At the DFT-r2SCAN level, Al₂Ti₅C₃ MAX phase shows a calculated density of 4.16 g/cm^3, an energy above the convex hull of competing phases of 0 meV/atom, a cohesive energy of the solid of 6.19 eV/atom and a N(E_F) of 0.31 per eV per atom.
At the r2SCAN+rVV10 level, SnGa₂ZnP₄ in I-4 (temperature: 300) shows a κ_ph ∥ c (300 K, BTE, r2SCAN) of 47.59 W/mK.
At the DFT-r2SCAN level, NaBeB3O6 in Pna21 shows a formation enthalpy of -2.62 eV/atom.
At the DFT-r2SCAN level, the (110) surface of Sn₂Ba₆NH in Fm-3m shows a work function of 1.90 eV.
At the r2SCAN+U level, W₃La₂O₁₂ in C2/c shows a volume per atom of 15.2 A^3/atom.
According to r2SCAN+rVV10, the (20-1) surface of Ag₂Te₁₇ in C2 has an ionisation energy of 4.51 eV.
According to Boltzmann equation in PET-MAD, on a structure that the potential relaxed and DFT didn't, Hf₂La₂O₅S₂ in I4/mmm (temperature: 300) has an average lattice thermal conductivity at 300 K from the Boltzmann transport equation with a machine-learned potential of 8.25 W/mK, a lattice thermal conductivity (LTC) along the highest-LTC direction, MLFF-based BTE, 300 K of 10.31 W/mK, a phonon thermal conductivity κ_ph in the direction where it is lowest, from the Boltzmann equation with an ML potential at 300 K of 4.15 W/mK, a MLIP-based Boltzmann-transport lattice thermal conductivity anisotropy (highest/lowest direction) at 300 K of 2.49, a MLIP-BTE average κ_lat at 300 K with no isotope scattering of 8.28 W/mK and an average phonon linewidth-to-frequency ratio at 300 K from the Boltzmann transport equation with a machine-learned interatomic potential of 1.80 %.
According to r2SCAN+rVV10, BeMgSe₂ in P3m1 has a net magnetization of 0.00 μB/atom.
According to DFT-r2SCAN, the (110) surface of RuTeSe in Pmn2₁ has an E_surf of 0.78 J/m^2.
At the DFT-r2SCAN level, AuIrDy₂ in Fm-3m (remark: 4f moments left out) shows a net magnetization of 0.00 μB/atom.
According to r2SCAN+U, NbCu₃O₄ in I-42m has a calculated density of 5.71 g/cm^3 and an energy above the convex hull of competing phases of 135 meV/atom.
According to DFT-r2SCAN, RhTaO4 in I41md has a net magnetization of 0.00 μB/atom.